Simulation summary

compound & functional & remark & result & lab value \\
\hline
Rb$_{2}$PtS$_{2}$ (011) (Immm) covered by MgCl$_{2}$ (0001) (P$\bar{3}$m1), lattice match 2 & r2SCAN+rVV10 with HSE06 band edges & - & barrier height for holes going from MgCl$_{2}$ to Rb$_{2}$PtS$_{2}$ -5.60 eV; barrier height for electrons going from Rb$_{2}$PtS$_{2}$ to MgCl$_{2}$ -1.01 eV & - \\
YScO$_{3}$ (100) (Pnma) covered by LaAlO$_{3}$ (10$\bar{1}$4) (R$\bar{3}$c) & r2SCAN+rVV10 with HSE06 band edges & - & barrier height for holes going from LaAlO$_{3}$ to YScO$_{3}$ -0.0704 eV; barrier height for electrons going from YScO$_{3}$ to LaAlO$_{3}$ -1.13 eV & - \\
FeGa$_{3}$ (001) (P4$_{2}$/mnm) covered by MgO (100) (Fm$\bar{3}$m) & r2SCAN+rVV10 with HSE06 band edges & - & barrier height for holes going from MgO to FeGa$_{3}$ -3.29 eV; barrier height for electrons going from FeGa$_{3}$ to MgO 2.48 eV & - \\
GdTaO$_{4}$ (11$\bar{1}$) (P2/c) covered by CaO (100) (Fm$\bar{3}$m) & r2SCAN+rVV10 with HSE06 band edges & 4f levels left out & barrier height for holes going from CaO to GdTaO$_{4}$ 0.567 eV; barrier height for electrons going from GdTaO$_{4}$ to CaO 0.276 eV & - \\
LaAlO$_{3}$ (10$\bar{1}$4) (R$\bar{3}$c) covered by GaP (110) (F$\bar{4}$3m) & r2SCAN+rVV10 with HSE06 band edges & - & barrier height for holes going from GaP to LaAlO$_{3}$ 3.46 eV; barrier height for electrons going from LaAlO$_{3}$ to GaP 0.429 eV & - \\
ZrO$_{2}$ (101) (P4$_{2}$/nmc) covered by CaO$_{2}$H$_{2}$ (0001) (P$\bar{3}$m1) & r2SCAN+rVV10 with HSE06 band edges & - & barrier height for holes going from CaO$_{2}$H$_{2}$ to ZrO$_{2}$ -0.456 eV; barrier height for electrons going from ZrO$_{2}$ to CaO$_{2}$H$_{2}$ -0.00584 eV & - \\
ScAlN$_{2}$ (010) (Pmc2$_{1}$) [wurtzite (10-10)] covered by NaF (100) (Fm$\bar{3}$m) & r2SCAN+rVV10 with HSE06 band edges & - & barrier height for holes going from NaF to ScAlN$_{2}$ -5.17 eV; barrier height for electrons going from ScAlN$_{2}$ to NaF -0.544 eV & - \\
BaI$_{2}$ (101) (Pnma) covered by ZrO$_{2}$ (110) (Pca2$_{1}$) & r2SCAN+rVV10 with HSE06 band edges & - & barrier height for holes going from ZrO$_{2}$ to BaI$_{2}$ -1.60 eV; barrier height for electrons going from BaI$_{2}$ to ZrO$_{2}$ -5.96e-05 eV & - \\
HfZrO$_{4}$ (001) (P$\bar{1}$) [baddeleyite (001)] covered by YNbO$_{4}$ (010) (C2/c) & r2SCAN+rVV10 with HSE06 band edges & - & barrier height for holes going from YNbO$_{4}$ to HfZrO$_{4}$ -0.392 eV; barrier height for electrons going from HfZrO$_{4}$ to YNbO$_{4}$ -0.577 eV & - \\
ZrO$_{2}$ (110) (Fm$\bar{3}$m) covered by HfO$_{2}$ (110) (Fm$\bar{3}$m), lattice match 2 & r2SCAN+rVV10 with HSE06 band edges & - & barrier height for holes going from HfO$_{2}$ to ZrO$_{2}$ 0.0988 eV; barrier height for electrons going from ZrO$_{2}$ to HfO$_{2}$ 0.536 eV & - \\
Sr$_{3}$P$_{2}$O$_{8}$ (01$\bar{1}$2) (R$\bar{3}$m) covered by NbFeSb (110) (F$\bar{4}$3m) & r2SCAN+rVV10 with HSE06 band edges & - & barrier height for holes going from NbFeSb to Sr$_{3}$P$_{2}$O$_{8}$ 3.98 eV; barrier height for electrons going from Sr$_{3}$P$_{2}$O$_{8}$ to NbFeSb -2.30 eV & - \\
InGaSb$_{2}$ (112) (P$\bar{4}$m2) [zincblende (110)] covered by NaI (110) (Fm$\bar{3}$m), lattice match 3 & r2SCAN+rVV10 with HSE06 band edges & - & barrier height for holes going from NaI to InGaSb$_{2}$ -2.37 eV; barrier height for electrons going from InGaSb$_{2}$ to NaI 1.99 eV & - \\
BaSiO$_{3}$ (001) (P2$_{1}$2$_{1}$2$_{1}$) covered by NiF$_{2}$ (101) (P4$_{2}$/mnm) & r2SCAN+rVV10 with HSE06 band edges & - & barrier height for holes going from NiF$_{2}$ to BaSiO$_{3}$ 0.0121 eV; barrier height for electrons going from BaSiO$_{3}$ to NiF$_{2}$ -0.459 eV & - \\
Cu$_{2}$O (111) (Pn$\bar{3}$m) covered by KCl (100) (Fm$\bar{3}$m), lattice match 2 & r2SCAN+rVV10 with HSE06 band edges & - & barrier height for holes going from KCl to Cu$_{2}$O -3.61 eV; barrier height for electrons going from Cu$_{2}$O to KCl 1.03 eV & - \\
LaAlO$_{3}$ (11$\bar{2}$0) (R$\bar{3}$c) covered by SiO$_{2}$ (10$\bar{1}$0) (P3$_{2}$21), lattice match 3 & r2SCAN+rVV10 with HSE06 band edges & - & barrier height for holes going from SiO$_{2}$ to LaAlO$_{3}$ -1.76 eV; barrier height for electrons going from LaAlO$_{3}$ to SiO$_{2}$ 0.865 eV & the interface of SiO2 with LaAlO3: valence band offset = 2.5 eV (LaAlO3's edge is the higher) \\
Fm-3m BaF2(110) on F-43m CdS(110) & r2SCAN+rVV10 with HSE06 band edges & - & barrier height for holes going from BaF$_{2}$ to CdS -3.54 eV; barrier height for electrons going from CdS to BaF$_{2}$ 3.18 eV & - \\
GdAlO$_{3}$ (001) (Pnma) covered by GaP (110) (F$\bar{4}$3m) & r2SCAN+rVV10 with HSE06 band edges & 4f levels left out & barrier height for holes going from GaP to GdAlO$_{3}$ 3.27 eV; barrier height for electrons going from GdAlO$_{3}$ to GaP -1.35 eV & - \\
CuPN$_{2}$ (101) (I$\bar{4}$2d) covered by BaS (100) (Fm$\bar{3}$m) & r2SCAN+rVV10 with HSE06 band edges & - & barrier height for holes going from BaS to CuPN$_{2}$ 0.381 eV; barrier height for electrons going from CuPN$_{2}$ to BaS 0.158 eV & - \\
CdTe (111)B (F$\bar{4}$3m) covered by Na$_{2}$S (111) (Fm$\bar{3}$m), lattice match 2 & r2SCAN+rVV10 with HSE06 band edges & - & barrier height for holes going from Na$_{2}$S to CdTe -1.41 eV; barrier height for electrons going from CdTe to Na$_{2}$S 0.883 eV & - \\
RhF$_{3}$ (10$\bar{1}$4) (R$\bar{3}$c) covered by RbCl (100) (Fm$\bar{3}$m) & r2SCAN+rVV10 with HSE06 band edges & - & barrier height for holes going from RbCl to RhF$_{3}$ -1.39 eV; barrier height for electrons going from RhF$_{3}$ to RbCl 1.70 eV & - \\
Fm-3m KBr(100) on P21 HfZrO4(001) [ferroelectric hafnia (100)] & r2SCAN+rVV10 with HSE06 band edges & - & barrier height for holes going from KBr to HfZrO$_{4}$ 0.952 eV; barrier height for electrons going from HfZrO$_{4}$ to KBr 0.748 eV & - \\
As$_{2}$Se$_{3}$ (010) (P2$_{1}$/c) covered by CaSe (100) (Fm$\bar{3}$m) & r2SCAN+rVV10 with HSE06 band edges & - & barrier height for holes going from CaSe to As$_{2}$Se$_{3}$ 0.266 eV; barrier height for electrons going from As$_{2}$Se$_{3}$ to CaSe 1.15 eV & - \\
SrZrO$_{3}$ (110) (Pm$\bar{3}$m) covered by InP (110) (F$\bar{4}$3m) & r2SCAN+rVV10 with HSE06 band edges & - & barrier height for holes going from InP to SrZrO$_{3}$ 2.79 eV; barrier height for electrons going from SrZrO$_{3}$ to InP -0.681 eV & - \\
Sb$_{2}$Te$_{3}$ (0001) (R$\bar{3}$m) covered by Al$_{2}$O$_{3}$ (0001) (R$\bar{3}$c) & r2SCAN+rVV10 with HSE06 band edges & - & barrier height for holes going from Al$_{2}$O$_{3}$ to Sb$_{2}$Te$_{3}$ -2.83 eV; barrier height for electrons going from Sb$_{2}$Te$_{3}$ to Al$_{2}$O$_{3}$ 5.15 eV & - \\
SrGd$_{2}$O$_{4}$ (001) (Pnma) covered by SrF$_{2}$ (111) (Fm$\bar{3}$m) & r2SCAN+rVV10 with HSE06 band edges & 4f levels left out & barrier height for holes going from SrF$_{2}$ to SrGd$_{2}$O$_{4}$ -3.39 eV; barrier height for electrons going from SrGd$_{2}$O$_{4}$ to SrF$_{2}$ 0.596 eV & - \\
HfO$_{2}$ (001) (P4$_{2}$/nmc) covered by BN (0001) (P6$_{3}$/mmc) & r2SCAN+rVV10 with HSE06 band edges & - & barrier height for holes going from BN to HfO$_{2}$ 2.50 eV; barrier height for electrons going from HfO$_{2}$ to BN 1.71 eV & - \\
Zr$_{3}$GeO$_{8}$ (001) (I$\bar{4}$2m) covered by Ba$_{2}$ZnBi$_{2}$ (010) (Ibam) & r2SCAN+rVV10 with HSE06 band edges & - & barrier height for holes going from Ba$_{2}$ZnBi$_{2}$ to Zr$_{3}$GeO$_{8}$ 4.86 eV; barrier height for electrons going from Zr$_{3}$GeO$_{8}$ to Ba$_{2}$ZnBi$_{2}$ -0.820 eV & - \\
MgI$_{2}$ (0001) (P$\bar{3}$m1) covered by SnO$_{2}$ (101) (P4$_{2}$/mnm) & r2SCAN+rVV10 with HSE06 band edges & - & barrier height for holes going from SnO$_{2}$ to MgI$_{2}$ -1.49 eV; barrier height for electrons going from MgI$_{2}$ to SnO$_{2}$ -2.77 eV & - \\
Ba$_{4}$Ta$_{2}$O$_{9}$ (0001) (P6$_{3}$/m) covered by Rb$_{2}$Te (111) (Fm$\bar{3}$m) & r2SCAN+rVV10 with HSE06 band edges & - & barrier height for holes going from Rb$_{2}$Te to Ba$_{4}$Ta$_{2}$O$_{9}$ 0.681 eV; barrier height for electrons going from Ba$_{4}$Ta$_{2}$O$_{9}$ to Rb$_{2}$Te -2.40 eV & - \\
WS$_{2}$ (0001) (P6$_{3}$/mmc) covered by CaTa$_{4}$O$_{11}$ (10$\bar{1}$2) (P6$_{3}$22) & r2SCAN+rVV10 with HSE06 band edges & - & barrier height for holes going from CaTa$_{4}$O$_{11}$ to WS$_{2}$ -1.77 eV; barrier height for electrons going from WS$_{2}$ to CaTa$_{4}$O$_{11}$ 1.68 eV & - \\
GeO$_{2}$ (101) (P4$_{2}$/mnm) covered by MgTiO$_{3}$ (0001) (R$\bar{3}$) & r2SCAN+rVV10 with HSE06 band edges & - & barrier height for holes going from MgTiO$_{3}$ to GeO$_{2}$ 1.64 eV; barrier height for electrons going from GeO$_{2}$ to MgTiO$_{3}$ 3.16 eV & - \\
PbTi$_{3}$O$_{7}$ (001) (P2$_{1}$/m) covered by CdCl$_{2}$ (0001) (R$\bar{3}$m) & r2SCAN+rVV10 with HSE06 band edges & - & barrier height for holes going from CdCl$_{2}$ to PbTi$_{3}$O$_{7}$ -2.26 eV; barrier height for electrons going from PbTi$_{3}$O$_{7}$ to CdCl$_{2}$ -0.687 eV & - \\